Computed values

Calculations on Cd<sub>2</sub>SnSe<sub>4</sub> (space group Imma) (start: HSE06) with G₀W₀@HSE06 with spin-orbit coupling yield a margin of the class by G0W0 of 0.96 eV and an inversion energy by G0W0 (negative if inverted) of 0.96 eV.